## monoclinic Ag<sub>2</sub>BrCl<sub>3</sub> (space group Pm)
rVV10 results
remark: without LO-TO splitting
highest optical phonon frequency at Γ: 233 cm⁻¹

## Ca2MgPt4Ge3 (space group C222), neutral Ca vacancy, 30-atom cell, from the pure elements
HSE06 results
remark: doubtful: it includes the strain energy of another functional's geometry
formation enthalpy: 3.2 eV

## orthorhombic WMo<sub>2</sub>Ge<sub>6</sub> (space group Immm), (010)-oriented surface, 8.2-Å-thick slab
PBEsol results
work function Φ: 4.5 eV

## cubic MnRh<sub>2</sub>Ga (space group Fm-3m), (110)-oriented surface, 6.3-Å-thick slab
r2SCAN+rVV10 results
magnetic moment per atom: 1.1 Bohr magnetons per atom

## antiperovskite Ti<sub>3</sub>InN, Si<sub>Ti</sub> center, on 1 of 24 sublattice sites
HSEsol results
remark: doubtful: the moment doesn't fit the electron count, so bands are partly filled on this k-mesh
theoretical E<sub>gap</sub> (HOMO-LUMO): 0.000 eV
total spin moment m<sub>s</sub> of the cell: 3.75 μB
maximum local spin moment: 0.582 μB

## triclinic AgZnInS<sub>3</sub> (space group P1)
PBEsol results
remark: doubtful: it relaxed to a cell whose proportions differ from the given one's by over 8%
theoretical band gap: 0.3 eV

## Ga3SeS2 (space group Cm), sheet, 2 layers
HSE06+D3(BJ) results
conduction-band effective mass: 0.20 m_e

## ZnSnPSb (space group Cc)
PET-OMat-S (machine-learned potential) results
bulk modulus B<sub>0</sub>: 49 GPa

## triclinic Sc<sub>2</sub>GeTe<sub>4</sub> (space group P-1), (001)-oriented surface, 19.2-Å-thick slab
r2SCAN results
E<sub>surf</sub>: 0.9 J/m²

## monoclinic Sc<sub>3</sub>Hf<sub>2</sub>ZrN<sub>6</sub> (space group C2/m), (010)-oriented surface, 4.8-Å-thick slab
optB88-vdW results
work function Φ: 3.3 eV

## Ga4Al4N7P (space group Cm), neutral N vacancy (site 7 of 7), 32-atom cell
AM05 results
remark: doubtful
total spin moment m<sub>s</sub> of the cell: 0.345 μB
maximum local spin moment: 0.034 μB

## hexagonal MgAlB<sub>4</sub> (space group P6/mmm)
revTPSS results
N(E) within ~0.4 eV of E<sub>F</sub>: 0.120 states/eV per atom